Formula, Space group, Theory, Result
Mn3Al4, C2/m, r2SCAN, ρλ figure of merit along the worst transport axis 33.4 ×10⁻¹⁶ Ω m²
Nb2RuGa3, P63/mmc, r2SCAN, ρλ figure of merit along the worst transport axis 16.2 ×10⁻¹⁶ Ω m²
Ca3Au4Ga4, Immm, r2SCAN, ρλ figure of merit along the worst transport axis 19.1 ×10⁻¹⁶ Ω m²
BaMgIn2Ga, I-4m2, r2SCAN, ρλ figure of merit along the worst transport axis 39.6 ×10⁻¹⁶ Ω m²
Ba2CoCuN, P4/mmm, r2SCAN, ρλ figure of merit along the worst transport axis 29.1 ×10⁻¹⁶ Ω m²
Zr3RhPd2Zn3, P-62m, r2SCAN, ρλ figure of merit along the worst transport axis 20.4 ×10⁻¹⁶ Ω m²
Ba2Hg3Pd7O14, C2/m, r2SCAN, ρλ figure of merit along the worst transport axis 518 ×10⁻¹⁶ Ω m²; transport spin polarization 17 %
YSc2Cu, Cmcm, r2SCAN, ρλ figure of merit along the worst transport axis 57.1 ×10⁻¹⁶ Ω m²
ordered Ga0.6Al0.4, P-1, r2SCAN, ρλ figure of merit along the worst transport axis 7.96 ×10⁻¹⁶ Ω m²
Cu9Zn2Ga, P4/mmm, r2SCAN, ρλ figure of merit along the worst transport axis 8.24 ×10⁻¹⁶ Ω m²
TiFeZn, I4mm, r2SCAN, ρλ figure of merit along the worst transport axis 38.3 ×10⁻¹⁶ Ω m²; transport spin polarization 12 %
Ca2Cu3Al, P63/mmc, r2SCAN, ρλ figure of merit along the worst transport axis 21.5 ×10⁻¹⁶ Ω m²
Zr2TiZn5, I4/mmm, r2SCAN, ρλ figure of merit along the worst transport axis 63.0 ×10⁻¹⁶ Ω m²
ZnMn4N3, P63/mmc, r2SCAN, ρλ figure of merit along the worst transport axis 41.1 ×10⁻¹⁶ Ω m²
LuRu4B4, I41/acd, r2SCAN, ρλ figure of merit along the worst transport axis 23.9 ×10⁻¹⁶ Ω m²
Nb4GeB2As, P-6m2, r2SCAN, ρλ figure of merit along the worst transport axis 28.1 ×10⁻¹⁶ Ω m²
Y6CuBr10, P-1, r²SCAN+rVV10, ρλ figure of merit along the worst transport axis 108 ×10⁻¹⁶ Ω m²
MnNi14Zn, Amm2, r2SCAN, ρλ figure of merit along the worst transport axis 10.7 ×10⁻¹⁶ Ω m²; transport spin polarization 62 %
V10Ga6C, P-31m, r2SCAN, ρλ figure of merit along the worst transport axis 31.1 ×10⁻¹⁶ Ω m²; transport spin polarization -10 %
Ca2PtGa10, I4/mmm, r2SCAN, ρλ figure of merit along the worst transport axis 38.4 ×10⁻¹⁶ Ω m²
WB2, Pmmn, r2SCAN, ρλ figure of merit along the worst transport axis 21.9 ×10⁻¹⁶ Ω m²
CoPaON, P4/mmm, r2SCAN, ρλ figure of merit along the worst transport axis 24.3 ×10⁻¹⁶ Ω m²
Sc3PdAu2, P4/mmm, r2SCAN, ρλ figure of merit along the worst transport axis 14.5 ×10⁻¹⁶ Ω m²
Ba2Zn3Al2, C2/m, r2SCAN, ρλ figure of merit along the worst transport axis 23.0 ×10⁻¹⁶ Ω m²
Ca2Pd2Ag, Immm, r2SCAN, ρλ figure of merit along the worst transport axis 22.2 ×10⁻¹⁶ Ω m²
Fe3Ni2, Pmna, r2SCAN, ρλ figure of merit along the worst transport axis 11.1 ×10⁻¹⁶ Ω m²; transport spin polarization 62 %
Zr3Pd2PtIn3, P-62m, r2SCAN, ρλ figure of merit along the worst transport axis 419 ×10⁻¹⁶ Ω m²
HfNiAl2, P4/mmm, r2SCAN, ρλ figure of merit along the worst transport axis 15.2 ×10⁻¹⁶ Ω m²
Ca3Pt7Zn2, R-3m, r2SCAN, ρλ figure of merit along the worst transport axis 32.9 ×10⁻¹⁶ Ω m²
Zr3VTe8, C2/m, r²SCAN+rVV10, ρλ figure of merit along the worst transport axis 107 ×10⁻¹⁶ Ω m²; transport spin polarization -49 %
Zr4SiN2, Cmcm, r2SCAN, ρλ figure of merit along the worst transport axis 36.3 ×10⁻¹⁶ Ω m²
Ti4GeAsN2, P-6m2, r2SCAN, ρλ figure of merit along the worst transport axis 31.2 ×10⁻¹⁶ Ω m²